DFT results

1. W₄S₅Se₃ in Cm, ordered Cm structure with 55% unlike-atom pairs: DFT-LDA (remark: doubtful: it includes the strain energy of another functional's geometry) E − E(Cm order, 45% unlike pairs) -1.200 meV atom⁻¹